Computed values

Crystal & Symmetry & Case & Method & Remark & Result \\
\hline
CuAsO$_{2}$ & - & neutral O vacancy defect (VO) in a sheet, 32-atom cell & hybrid DFT (HSE06) & doubtful & ionization energy 5.08 eV \\
ZrTi7C4 & Pm & neutral Ti vacancy (site 3 of 5), 36-atom cell & r2SCAN+SOC & - & DOS within ~0.4 eV of E$_{F}$ 0.611 states/eV per atom \\
FeAl6Si2 & P-62m & Ga substituting for Si, 1 in 6 & DFT (PBEsol) & - & energy of substitution 0.10 eV \\
PdNiGe & P4/nmm & Bi substituting for Ni (BiNi), 1 in 8 & hybrid DFT (HSE06) & - & energy of substitution 5.00 eV \\
(1 0 0)-oriented BeHgS$_{2}$ surface & Pna2$_{1}$ & 12.8 Å film & DFT (r2SCAN) & - & calculated VBM–CBM gap 2.10 eV \\
ordered In$_{0.25}$Ga$_{0.75}$As$_{0.375}$Sb$_{0.625}$ & Fmm2 & neutral interstitial Sb (Sb$_{\mathrm{i}}$), 32-atom cell, from the pure elements & MS-PBEl & doubtful: it includes the strain energy of another functional's geometry & formation energy E$_{f}$ 3.09 eV \\
ordered Hf$_{0.5}$Zr$_{0.5}$V$_{2}$ & F-43m & Na substituting for Hf (Na$_{\mathrm{Hf}}$), 1 in 4 & PET-OMAD-S (machine-learned potential) & - & energy of substitution 2.80 eV \\
CdSiP$_{2}$ & I-42d & Te substituting for Si (TeSi), 1 in 10 & DFT (r2SCAN) & - & unit cell dimension a 5.718 angstrom; length of lattice vector c 10.71 angstrom; average distance from the dopant site to its 4 nearest neighbors 2.657 angstrom; ΔV$_{atom}$/V$_{atom}$ 3.030 % \\
SrB$_{2}$PtO$_{6}$ & R-3 & Ge substituting for B (GeB), 12.5% Ge & r2SCAN+D3(BJ) & - & total magnetic moment per cell 1 Bohr magnetons; highest spin moment of any atom 0.628 Bohr magnetons \\
Zn$_{2}$TiO$_{4}$ & P4$_{3}$22 & vanadium substituting for Ti, 1 in 4 & hybrid DFT (HSE06) & - & calculated energy gap between occupied and unoccupied states 3.000 eV; total magnetic moment per cell 1 Bohr magnetons; highest spin moment of any atom 0.854 Bohr magnetons \\
(1 0 0)-oriented Ti$_{5}$Cu surface & Cmmm & 4.0 Å film & DFT (r2SCAN) & - & calculated VBM–CBM gap 0.00 eV \\
ordered Hf$_{0.2}$Zr$_{0.8}$Se$_{1.4}$Te$_{0.6}$ & P3m1 & Bi substituting for Zr (BiZr) (site 1 of 4), 25% Bi & r2SCAN+D3(BJ) & - & unit cell dimension a 3.848 angstrom; length of lattice vector c 32.45 angstrom; average distance from the dopant site to its 6 nearest neighbors 2.975 angstrom; ΔV$_{atom}$/V$_{atom}$ 2.513 % \\
Ti4MoIr5 & P4/mmm & - & MS0 & - & DOS within ~0.2 eV of E$_{F}$ 0.722 states/eV per atom \\
ScMn6GaGe5 & P-6m2 & neutral Ge vacancy (site 1 of 4), 39-atom cell & DFT (LDA) & doubtful & total magnetic moment per cell 32.01 Bohr magnetons \\
Ta$_{3}$W$_{5}$ & Im-3m & Nb substituting for Ta (NbTa), 1 in 12 & rMS-RPBEl & doubtful: it includes the strain energy of another functional's geometry & energy of substitution 0.09 eV \\
CaPtAs & P-6m2 & neutral Ca vacancy defect (VCa), 24-atom cell, from the pure elements & AM05 & doubtful: it includes the strain energy of another functional's geometry & formation energy E$_{f}$ 4.23 eV \\
Ca3Cu2O5 & Immm & (010) surface, 5.7 Å film & r2SCAN+D4 & - & electron affinity (EA) 3.63 eV \\
Sc$_{6}$PtSe$_{2}$ & P-62m & neutral Sc vacancy defect (VSc) (11-fold site), 27-atom cell & HISS & - & DOS within ~0.4 eV of E$_{F}$ 0.625 states/eV per atom \\
In3GaSe4 & Pm & sheet, 2 layers & rev-vdW-DF2 & doubtful & direction-averaged hole mass m$_{h}$ (harmonic mean) 1.927 mₑ \\
(0 0 1)-oriented MoCo$_{8}$ surface & I4/mmm & 7.0 Å film & rev-vdW-DF2 & doubtful & net magnetic moment μ 1.07 μ_B/atom \\
MnIrCoAl & F-43m & - & DFT (PBEsol) & - & formation enthalpy -0.44 eV/atom \\
Hf$_{5}$Nb$_{3}$In$_{4}$ & Cm & - & DFT (r2SCAN) & doubtful: the cell and its end members may not have kept one structure & mixing enthalpy with respect to Cmcm Nb$_{2}$In and Cmcm Hf$_{2}$In 11.79 meV per atom \\
SrTa$_{2}$O$_{6}$ & P4/mmm & neutral interstitial Sr (Sr$_{\mathrm{i}}$), 36-atom cell & HLE16 & doubtful & total magnetic moment per cell 0.355 Bohr magnetons; highest spin moment of any atom 0.048 Bohr magnetons \\
Ni$_{2}$InBi & P-6m2 & neutral Bi vacancy defect (VBi) (site 1 of 2), 36-atom cell, from the pure elements & vdW-DF3-opt1 & doubtful: it includes the strain energy of another functional's geometry & formation energy E$_{f}$ 1.97 eV \\